Relaxed structures from a DFT study of the reaction O-BCl2* + H2O2 → O-BCl(OOH)* + HCl (co-reactant's ligand exchange; following O-H* + BCl3 → O-BCl2* + HCl; the grafted B is bonded to one O of the surface) on α-cristobalite SiO2(101) with 4.9 single silanols per nm²

They can include metastable forms, forms that only their symmetry keeps from distorting, and reference structures, such as a clean host or a free molecule. Many lattices were held, and may come from another functional. Learned potentials proposed many of the starting structures, and made any amorphous part.

A slab (1 B, 1 Cl, 16 H, 66 O and 32 Si atoms), relaxed in r2SCAN+rVV10 with the first 40 atoms held:
116
Lattice="12.8567 0 0 -2.0524 12.6918 0 0 0 25" pbc="T T F"
H 7.08 2.814 6
H 3.353 5.987 6
H -0.375 9.16 6
H 8.755 12.333 6
H 1.73 0.184 6.474
H 10.859 3.357 6.474
H 7.132 6.53 6.474
H 3.405 9.703 6.474
O 5.86 1.102 7.332
O 2.133 4.275 7.332
O 11.262 7.448 7.332
O 7.535 10.621 7.332
Si 6.589 2.542 7.355
Si 2.862 5.715 7.355
Si -0.866 8.888 7.355
Si 8.264 12.061 7.355
Si 2.254 0.295 7.843
O 9.267 0.518 7.774
Si 11.383 3.467 7.843
O 5.539 3.691 7.774
Si 7.656 6.64 7.843
O 1.812 6.864 7.774
Si 3.929 9.813 7.843
O 10.941 10.037 7.774
O 0 2.816 7.898
O 9.129 5.989 7.898
O 5.402 9.162 7.898
O 1.675 12.335 7.898
Si 5.232 0.017 8.345
O 2.383 1.84 8.29
Si 1.505 3.19 8.345
O 11.512 5.013 8.29
Si 10.634 6.363 8.345
O 7.785 8.186 8.29
Si 6.907 9.536 8.345
O 4.058 11.358 8.29
O 7.806 2.577 8.414
O 4.078 5.75 8.414
O 0.351 8.923 8.414
O 9.481 12.096 8.414
Si 9.112 1.724 8.844
Si 5.379 4.891 8.85
O 10.408 2.683 8.861
O 6.678 5.851 8.864
Si 1.653 8.06 8.852
O 2.95 9.025 8.867
Si 10.772 11.237 8.851
O -0.772 12.183 8.868
O 1.532 3.833 9.822
O 10.685 7.032 9.809
O 6.883 10.173 9.832
O 5.26 0.618 9.852
O 8.96 1.151 10.338
O 5.193 4.296 10.34
O 1.497 7.423 10.332
O 10.495 10.676 10.34
O 0.108 2.155 11.248
O 9.155 5.407 11.174
Si 9.982 6.796 11.234
Si 4.596 0.418 11.311
Si 0.87 3.585 11.268
O 5.401 8.602 11.329
Si 6.238 9.993 11.299
O 1.659 11.748 11.28
O 3.629 1.674 11.63
O -0.16 4.786 11.597
O 8.978 8.015 11.551
O 5.281 11.232 11.675
Si 9.424 1.444 11.862
Si 5.682 4.549 11.864
Si 1.922 7.686 11.873
Si 10.999 10.858 11.866
O -0.397 10.189 11.989
O 7.154 3.945 12.125
O 2.001 9.276 12.127
O 10.87 0.796 12.167
O 9.586 3.023 12.171
O 5.793 6.131 12.167
O 3.39 7.116 12.232
Si 8.698 4.358 12.327
Si 1.121 10.607 12.282
O -1.689 12.413 12.267
Si 12.43 1.126 12.393
O 2.034 3.629 12.39
O 11.125 6.774 12.378
Si 4.947 7.481 12.406
O 7.423 9.972 12.396
O 5.702 0.354 12.491
Si -0.408 5.914 12.735
Si 8.721 9.085 12.739
O 8.298 0.79 12.792
Si 3.37 2.798 12.77
O 4.633 3.808 12.847
O 0.853 6.927 12.821
Si 5.089 12.357 12.841
O 9.992 10.079 12.865
O -0.165 1.807 13.85
O 8.932 5.057 13.784
O 1.224 11.201 13.807
O 5.261 8.02 13.926
H 9.832 4.989 14.137
H 6.21 8.087 14.135
O 8.338 8.293 14.114
H 0.743 1.756 14.185
O 3 2.131 14.205
O -0.761 5.2 14.155
H 8.698 7.402 14.229
H -0.372 4.335 14.331
O 5.165 11.816 14.339
H 3.596 1.499 14.625
O 2.856 9.842 14.684
B 2.116 10.988 14.794
H 4.782 11.03 14.763
H 4.413 8.976 15.165
O 3.954 9.722 15.625
Cl 2.275 12.134 16.114

A slab (1 B, 1 Cl, 16 H, 66 O and 32 Si atoms), relaxed in r2SCAN+rVV10 with the first 40 atoms held:
116
Lattice="12.8567 0 0 -2.0524 12.6918 0 0 0 25" pbc="T T F"
H 7.08 2.814 6
H 3.353 5.987 6
H -0.375 9.16 6
H 8.755 12.333 6
H 1.73 0.184 6.474
H 10.859 3.357 6.474
H 7.132 6.53 6.474
H 3.405 9.703 6.474
O 5.86 1.102 7.332
O 2.133 4.275 7.332
O 11.262 7.448 7.332
O 7.535 10.621 7.332
Si 6.589 2.542 7.355
Si 2.862 5.715 7.355
Si -0.866 8.888 7.355
Si 8.264 12.061 7.355
Si 2.254 0.294 7.843
O 9.266 0.518 7.774
Si 11.383 3.467 7.843
O 5.539 3.691 7.774
Si 7.656 6.64 7.843
O 1.812 6.864 7.774
Si 3.929 9.813 7.843
O 10.942 10.037 7.774
O 0 2.816 7.898
O 9.129 5.989 7.898
O 5.402 9.162 7.898
O 1.675 12.335 7.898
Si 5.232 0.017 8.345
O 2.383 1.84 8.29
Si 1.505 3.19 8.345
O 11.512 5.013 8.29
Si 10.634 6.363 8.345
O 7.785 8.186 8.29
Si 6.907 9.536 8.345
O 4.058 11.358 8.29
O 7.806 2.577 8.414
O 4.078 5.75 8.414
O 0.351 8.923 8.414
O 9.48 12.096 8.414
Si 10.773 11.237 8.848
Si 9.109 1.72 8.852
O 10.409 2.678 8.865
Si 5.379 4.893 8.855
O 6.681 5.849 8.865
Si 1.652 8.065 8.854
O 2.953 9.023 8.868
O -0.772 12.185 8.87
O 5.245 0.627 9.845
O 1.533 3.83 9.824
O 10.67 7.014 9.818
O 6.931 10.184 9.821
O 10.506 10.657 10.33
O 8.942 1.144 10.351
O 5.196 4.327 10.358
O 1.467 7.489 10.354
O 0.129 2.128 11.247
O 9.218 5.329 11.207
O 5.481 8.501 11.214
Si 4.603 0.397 11.307
Si 0.882 3.564 11.273
Si 9.998 6.747 11.254
Si 6.27 9.916 11.262
O 1.733 11.685 11.297
O -0.157 4.755 11.613
O 8.968 7.942 11.595
O 5.251 11.115 11.625
O 3.611 1.617 11.663
Si 11.027 10.827 11.85
Si 9.433 1.366 11.88
Si 5.683 4.536 11.892
Si 1.938 7.683 11.893
O -0.364 10.16 11.964
O 10.9 0.749 12.14
O 7.157 3.925 12.127
O 3.419 7.097 12.137
O 9.544 2.93 12.258
O 5.8 6.102 12.276
O 2.031 9.252 12.283
Si 1.139 10.589 12.326
O -1.654 12.38 12.252
O 5.772 0.377 12.428
Si 12.457 1.089 12.384
O 2.047 3.608 12.391
Si 8.705 4.304 12.362
O 11.158 6.762 12.382
Si 4.965 7.479 12.372
O 7.429 9.931 12.388
Si -0.385 5.892 12.747
O 8.369 0.593 12.819
Si 3.367 2.76 12.794
O 4.642 3.756 12.849
O 0.894 6.88 12.831
Si 8.737 9.054 12.751
O 10.012 10.047 12.839
Si 5.078 12.256 12.761
O -0.151 1.751 13.849
O 8.934 5.01 13.814
O 5.19 8.202 13.817
O 1.173 11.248 13.813
H 0.761 1.73 14.176
O 2.995 2.112 14.228
H 9.836 4.95 14.165
O -0.757 5.198 14.172
H 6.09 8.155 14.172
O 8.377 8.327 14.162
O 4.921 11.563 14.232
H 8.731 7.442 14.312
H 4.957 10.597 14.276
H -0.303 4.383 14.414
H 3.571 1.44 14.633
B 1.985 11.297 14.885
O 2.326 12.572 15.269
Cl 2.536 9.858 15.719
H 4.108 12.369 15.797
O 3.323 12.653 16.312

A slab (1 B, 1 Cl, 16 H, 66 O and 32 Si atoms), relaxed in r2SCAN+rVV10 with the first 40 atoms held:
116
Lattice="12.8567 0 0 -2.0524 12.6918 0 0 0 25" pbc="T T F"
H 7.08 2.814 6
H 3.353 5.987 6
H -0.375 9.16 6
H 8.755 12.333 6
H 1.73 0.184 6.474
H 10.859 3.357 6.474
H 7.132 6.53 6.474
H 3.405 9.703 6.474
O 5.86 1.102 7.332
O 2.133 4.275 7.332
O 11.262 7.448 7.332
O 7.535 10.621 7.332
Si 6.589 2.542 7.355
Si 2.862 5.715 7.355
Si -0.866 8.888 7.355
Si 8.264 12.061 7.355
Si 2.254 0.295 7.843
O 9.267 0.518 7.774
Si 11.383 3.467 7.843
O 5.539 3.691 7.774
Si 7.656 6.64 7.843
O 1.812 6.864 7.774
Si 3.929 9.813 7.843
O 10.941 10.037 7.774
O 0 2.816 7.898
O 9.129 5.989 7.898
O 5.402 9.162 7.898
O 1.675 12.335 7.898
Si 5.232 0.017 8.345
O 2.383 1.84 8.29
Si 1.505 3.19 8.345
O 11.512 5.013 8.29
Si 10.634 6.363 8.345
O 7.785 8.186 8.29
Si 6.907 9.536 8.345
O 4.058 11.358 8.29
O 7.806 2.577 8.414
O 4.078 5.75 8.414
O 0.351 8.923 8.414
O 9.481 12.096 8.414
Si 9.109 1.721 8.85
Si 5.38 4.892 8.848
Si 1.653 8.061 8.849
O 10.409 2.679 8.862
O 6.679 5.852 8.864
O 2.95 9.026 8.868
Si 10.775 11.238 8.851
O -0.771 12.186 8.868
O 5.235 0.62 9.847
O 1.534 3.844 9.819
O 10.675 7.033 9.81
O 6.893 10.183 9.824
O 8.943 1.154 10.349
O 5.205 4.295 10.339
O 1.498 7.428 10.33
O 10.526 10.672 10.343
O 9.179 5.41 11.208
Si 9.987 6.81 11.246
Si 4.609 0.474 11.326
O 0.124 2.178 11.257
Si 0.874 3.612 11.268
O 5.413 8.633 11.341
Si 6.246 10.023 11.291
O 1.688 11.799 11.41
O 3.638 1.732 11.621
O -0.154 4.815 11.596
O 8.981 8.028 11.569
O 5.279 11.269 11.625
Si 9.442 1.426 11.868
Si 5.707 4.572 11.855
Si 1.95 7.689 11.863
Si 11.039 10.866 11.865
O -0.354 10.203 12.006
O 10.9 0.786 12.128
O 7.167 3.949 12.13
O 5.834 6.157 12.13
O 2.046 9.278 12.122
O 9.588 3.003 12.184
O 3.416 7.104 12.201
O -1.649 12.426 12.25
Si 8.714 4.349 12.347
Si 1.165 10.602 12.347
O 5.769 0.482 12.448
Si 12.451 1.128 12.383
O 2.036 3.67 12.393
O 11.144 6.809 12.378
Si 4.969 7.491 12.398
O 7.44 10.019 12.379
Si -0.393 5.946 12.736
Si 8.731 9.125 12.738
O 8.371 0.729 12.842
Si 3.383 2.857 12.761
O 4.645 3.864 12.849
O 0.879 6.947 12.824
Si 5.091 12.374 12.81
O 10.019 10.098 12.859
O 8.946 5.023 13.813
O -0.172 1.79 13.852
O 5.245 8.002 13.928
O 1.278 11.048 13.918
O 8.332 8.367 14.125
H 0.723 1.726 14.212
O 3.04 2.185 14.203
H 9.848 4.966 14.16
O -0.754 5.243 14.159
H 6.18 8.152 14.153
H 8.733 7.508 14.302
O 5.025 11.724 14.276
H -0.303 4.423 14.389
H 4.37 11.03 14.455
H 3.725 1.688 14.659
O 3.023 9.83 14.773
B 1.791 10.391 14.988
H 4.191 8.521 15.324
O 3.555 9.04 15.866
Cl 0.954 10.307 16.513
